Calculations on the product complex of the gas-phase ligand exchange Ti(CH3)2Cp2 + Zn(C2H5)2 → Ti(C2H5)(CH3)Cp2 + Zn(C2H5)(CH3) (spin multiplicity 1) with ωB97X-D3(BJ) yield a zinc–carbon distance for the bond that the reaction forms of 1.96 Å and a Mayer bond order for the zinc–carbon bond established in the course of the reaction of 1.00.